At the DFT (r2SCAN) level, In9Mg3Ba in C2/m shows an ε2^inter(0.5 eV) of 151, an ε2^inter(0.75 eV) of 94, an ε2^inter(1 eV) of 59, an ε2^inter(1.25 eV) of 43, an ε2^inter(1.5 eV) of 34 and an ε2^inter(2 eV) of 25.
According to r2SCAN+rVV10, Sn4As2P in I-42m has an ε2^inter(3 eV) of 16 and an ε2^inter(5 eV) of 8.4.
According to DFT (r2SCAN), Ag6GaAl in P4/mmm has an ε2^inter(3 eV) of 4.6 and an ε2^inter(5 eV) of 4.1.
At the DFT (r2SCAN) level, RhTi3P2 in P-4m2 shows an ε2^inter(3 eV) of 11 and an ε2^inter(5 eV) of 8.9.
According to DFT (r2SCAN), In2PtNiMg4 in P-6m2 has an ε2^inter(3 eV) of 12 and an ε2^inter(5 eV) of 5.0.
According to DFT (r2SCAN), In2Pt2Pd3 in C2/m has an ε2^inter(0.5 eV) of 81, an ε2^inter(0.75 eV) of 37, an ε2^inter(1 eV) of 25, an ε2^inter(1.25 eV) of 25, an ε2^inter(1.5 eV) of 21 and an ε2^inter(2 eV) of 16.
At the DFT (r2SCAN) level, Al2AgCa in R-3m shows an ε2^inter(3 eV) of 10 and an ε2^inter(5 eV) of 4.4.
According to DFT (r2SCAN), Li4Sr2PbSn in Pmm2 has an ε2^inter(0.5 eV) of 0.44, an ε2^inter(0.75 eV) of 1.7, an ε2^inter(1 eV) of 2.4, an ε2^inter(1.25 eV) of 2.4, an ε2^inter(1.5 eV) of 7.2 and an ε2^inter(2 eV) of 30.
According to DFT (r2SCAN), Ga6ScY in P-6m2 has an ε2^inter(0.5 eV) of 66, an ε2^inter(0.75 eV) of 35, an ε2^inter(1 eV) of 40, an ε2^inter(1.25 eV) of 50, an ε2^inter(1.5 eV) of 47 and an ε2^inter(2 eV) of 41.
According to DFT (r2SCAN), Ga3Cu4Sc2 in Cmce has an ε2^inter(3 eV) of 11 and an ε2^inter(5 eV) of 9.2.
According to DFT (r2SCAN), Ba2NiZn4 in I4/mmm has an ε2^inter(0.5 eV) of 24, an ε2^inter(0.75 eV) of 16, an ε2^inter(1 eV) of 16, an ε2^inter(1.25 eV) of 19, an ε2^inter(1.5 eV) of 13 and an ε2^inter(2 eV) of 11.
According to DFT (r2SCAN), Sc2InAl in Cmmm has an ε2^inter(0.5 eV) of 39, an ε2^inter(0.75 eV) of 29, an ε2^inter(1 eV) of 27, an ε2^inter(1.25 eV) of 16, an ε2^inter(1.5 eV) of 17 and an ε2^inter(2 eV) of 17.